First-principles data

MACE-MPA-0 (machine-learned potential) gives trigonal W2Nb2CN [P3m1, No. 156] a formation enthalpy of -0.4 eV atom⁻¹.
DFT-LDA gives orthorhombic Ga3AlAsBi3 [Pmm2, No. 25] a formation enthalpy of -0.1 eV atom⁻¹.
HSE06 hybrid DFT gives rhombohedral BeZn5S4Te2 [R3, No. 146] a formation enthalpy of -0.7 eV atom⁻¹.
PET-OMAD-S (machine-learned potential) gives orthorhombic InGa3PNSb2 [Pmm2, No. 25] a formation enthalpy of 0.0 eV atom⁻¹.
N12 gives rhombohedral HgZn3S3Te [R3m, No. 160] a formation enthalpy of -0.5 eV atom⁻¹.
TPSS predicts that tetragonal K2CaI4 [I4/mmm, No. 139] has a formation enthalpy of -1.6 eV atom⁻¹.
vdW-DF2 predicts that monoclinic ZrW2MoC4 [C2/m, No. 12] (remark: doubtful: the cells may differ in a second way, such as a distortion that only some of them made, so their differences needn't come from the stated change) has a formation enthalpy of -0.1 eV atom⁻¹.
MACE-MPA-0 (machine-learned potential) gives Nb3WMo3 [Fmm2] a formation enthalpy of 0.0 eV atom⁻¹.
BEEF-vdW predicts that orthorhombic Sc4P3S [Cmmm, No. 65] has a formation enthalpy of -1.7 eV atom⁻¹.
PET-OMat-S (machine-learned potential) predicts that rhombohedral NpB2Si [R-3m, No. 166] has a formation enthalpy of 0.3 eV atom⁻¹.
BLYP predicts that rhombohedral Mg2Fe3In [R-3m, No. 166] (remark: doubtful: it includes the strain energy of another functional's geometry) has a formation enthalpy of 0.2 eV atom⁻¹.
GGA-PBEsol predicts that orthorhombic In3GaAl2Sb6 [C222, No. 21] has a formation enthalpy of -0.1 eV atom⁻¹.
MACE-MPA-0 (machine-learned potential) gives HgFeRh4Al2 [P4/mmm] a formation enthalpy of -0.5 eV atom⁻¹.
AM05 gives cubic La2TiAlSe6 [Fm-3m, No. 225] (remark: doubtful: it includes the strain energy of another functional's geometry) a formation enthalpy of -1.2 eV atom⁻¹.
BEEF-vdW gives monoclinic MgCd2Zn2O5 [Cm, No. 8] a formation enthalpy of -1.5 eV atom⁻¹.
r2SCAN meta-GGA predicts that orthorhombic La3Pt2Ge2 [Immm, No. 71] has a formation enthalpy of -1.1 eV atom⁻¹.
r2SCAN meta-GGA gives Cs2NaCoC6N6 [Fm-3m] a formation enthalpy of -0.3 eV atom⁻¹.
RPA@r2SCAN gives trigonal AgScS2 [P3m1, No. 156] a formation enthalpy of -1.5 eV atom⁻¹.
optPBE-vdW gives rhombohedral Ti7Ni6 [R-3m, No. 166] a formation enthalpy of -0.4 eV atom⁻¹.
r2SCAN meta-GGA gives monoclinic KVS2O8 [C2/m, No. 12] a formation enthalpy of -2.0 eV atom⁻¹.
DFT-LDA gives tetragonal BaPb3S4 [P4/mmm, No. 123] (remark: doubtful: it includes the strain energy of another functional's geometry) a formation enthalpy of -1.0 eV atom⁻¹.
DFT-LDA predicts that monoclinic Sn3Ge5Si6 [Cm, No. 8] (remark: doubtful: it includes the strain energy of another functional's geometry) has a formation enthalpy of 0.1 eV atom⁻¹.
r2SCAN+D3(BJ) predicts that rhombohedral CIN [R3m, No. 160] has a formation enthalpy of 0.4 eV atom⁻¹. Measurements on it find a formation enthalpy of 39.71 kcal/mol (298 K).
MACE-MPA-0 (machine-learned potential) predicts that monoclinic Ba2Pt2Au2BiAsSn2 [Pm, No. 6] has a formation enthalpy of -0.7 eV atom⁻¹.
HSE06 hybrid DFT gives YAgAl [P-62m] a formation enthalpy of -0.5 eV atom⁻¹.
GGA-PBEsol predicts that trigonal Nb4W2Mo3 [P-3m1, No. 164] has a formation enthalpy of -0.1 eV atom⁻¹.
MACE-MPA-0 (machine-learned potential) gives monoclinic Cd3Mg3Se2Te4 [Cm, No. 8] a formation enthalpy of -0.8 eV atom⁻¹.
PET-OMAD-S (machine-learned potential) gives Zr2Ta2Ge3 [C2/m] a formation enthalpy of -0.5 eV atom⁻¹.
GGA-PBEsol predicts that Cd2Hg3S4Se [Imm2] has a formation enthalpy of -0.3 eV atom⁻¹.
HSE06 hybrid DFT predicts that trigonal TiNbC [P3m1, No. 156] (25% unlike-species pairs, P3m1 ordering) (remark: doubtful: it includes the strain energy of another functional's geometry) has a formation enthalpy of -0.7 eV atom⁻¹.
LAK gives tetragonal Zr2WAg [P4/mmm, No. 123] (remark: doubtful: it includes the strain energy of another functional's geometry) a formation enthalpy of 0.1 eV atom⁻¹.
MS1 gives Ga5AlP4Sb2 [P3m1] a formation enthalpy of -0.3 eV atom⁻¹.